Computed values

formula  symmetry  system  method  remark  ΔE_f [eV/atom]
monoclinic Hf6C5  C2/m, No. 12  -  DFT (PBEsol)  -  -1.0
monoclinic Cd2P3  C2/m, No. 12  -  PBE+D3  doubtful: it includes the strain energy of another functional's geometry  0.1
rhombohedral HgSnCO  R3m, No. 160  -  SevenNet-0 (machine-learned potential)  -  0.2
rhombohedral GeSb2Se4  R3m, No. 160  -  rev-vdW-DF2  -  -0.2
1T-PtSe2  P-3m1, No. 164  2D sheet, thickness 1 layer  DFT-LDA  doubtful: it includes the strain energy of another functional's geometry  -0.2
FePd  R-3m  -  MACE-MPA-0 (machine-learned potential)  -  0.0
orthorhombic NiAl5  Cmmm, No. 65  -  DFT (PBE)  -  -0.2
orthorhombic Au2Ag7In3  Amm2, No. 38  -  r2SCAN meta-GGA  doubtful: it includes the strain energy of another functional's geometry  0.0
TiSn2O6  C2  -  r2SCAN meta-GGA  -  -2.2
MgZnO2  Pmc21  -  r2SCAN meta-GGA  -  -2.3
tetragonal CoCu2  I4/mmm, No. 139  -  DFT-LDA  doubtful: it includes the strain energy of another functional's geometry  0.1
rhombohedral SnSb2Te4  R-3m, No. 166  2D sheet, thickness 1 layer  rVV10  -  -0.1
CdScInSe4  P222  -  DFT-LDA  -  -0.8
tetragonal ordered K0.75Na0.25Ta0.5Nb0.5O3  P-4m2, No. 115  -  DFT (PBE)  -  -2.6
orthorhombic Li9Bi2Sb  Immm, No. 71  -  r2SCAN meta-GGA  -  -0.7
trigonal ScCu2InO4  P-3m1, No. 164  -  revPBE  doubtful: it includes the strain energy of another functional's geometry  -1.6
orthorhombic Nb4Zn2AgAl6Si3  Pmm2, No. 25  -  PW91  doubtful: it includes the strain energy of another functional's geometry  -0.3
tetragonal TiSiO4  I41md, No. 109  -  MACE-MPA-0 (machine-learned potential)  -  -2.9
hexagonal NbWS2Se2  P-6m2, No. 187  -  PBE+D3(BJ)  -  -0.9
monoclinic Be3ZnSTeSe2  Cm, No. 8  -  MACE-MPA-0 (machine-learned potential)  -  -0.7
monoclinic Cu4BiSb3S8  Pm, No. 6  -  DFT-LDA  doubtful: it includes the strain energy of another functional's geometry  -0.4
orthorhombic BaSrTiPbO6  Pmm2, No. 25  -  r2SCAN meta-GGA  -  -2.6
triclinic In2Ga4ScAlO12  P1, No. 1  -  r2SCAN meta-GGA  doubtful: it includes the strain energy of another functional's geometry  -2.4
orthorhombic PdNi2  Immm, No. 71  -  PET-OMat-S (machine-learned potential)  -  0.0